formula, system, theory, remark, initial-state contribution to the In 1s binding energy shift from the average over In atoms in the defect-free film [eV], "In 1s BE shift (initial state only, same atom, defective minus pristine) [eV]"
a-InGaZnO4 cooled at a rate of 3 × 10¹² K/s, "In atom (bonded to 6 O; 2.77 Å from the defect) at interstitial H (charge -1; as a hydroxyl; nearest metals Zn at 2.2 Å, In at 2.6 Å, Ga at 2.6 Å, In at 2.7 Å and In at 2.8 Å)", r2SCAN, "not checked against measurements; a learned potential made the glass; metals trap two of the electrons, and in HSE06 such forms are almost never as stable as charge +1; includes a lasting rearrangement of the glass; without the cell's charged background, about 0.2 eV higher per unit of positive charge; with the core hole its sign may differ", -0.33, 0.29
"amorphous mixed oxide of indium, gallium and zinc in the atomic proportions 10:1:1", "In atom (bonded to 5 O; to 6 O without the defect; 2.46 Å from the defect) at interstitial H (charge -1; as H on metal; nearest metals In at 1.9 Å, In at 2.2 Å, In at 2.5 Å, In at 3.4 Å and In at 3.6 Å)", r2SCAN, "not checked against measurements; a learned potential made the glass; usually not the lowest form at this charge; includes a lasting rearrangement of the glass; without the cell's charged background, about 0.2 eV higher per unit of positive charge; with the core hole its sign may differ", 0.05, 0.48